Computed values

## Li2NpO4 in Pnma
r2SCAN+U results
6d-projected electron count per Np site in the occupied bands: 1.7
mean energy of the filled neptunium 6d states measured from the valence band edge: -3.18 eV
5f-projected electron count per Np site in the occupied bands: 3.6
mean energy of the filled neptunium 5f states measured from the valence band edge: -1.23 eV
2p-projected electron count per O site in the occupied bands: 4.7
mean energy of the filled oxygen 2p states measured from the valence band edge: -2.04 eV

## Y2Sc2CBi2 in I4/mmm, No. 139
r²SCAN results
(ρλ)_max (worst transport axis): 27.2 ×10⁻¹⁶ Ω m²
degree of spin polarization of the current: 36 %

## Tl3Ca2US6 in C2/m, No. 12
r2SCAN+rVV10 results
U-site μ_spin magnitude (incl. SOC): 1.11 Bohr magnetons

## K4RhSbCl12 in P4/mmm, No. 123
r2SCAN+rVV10 results
m* of holes parallel to the (001) plane: 1.8 m₀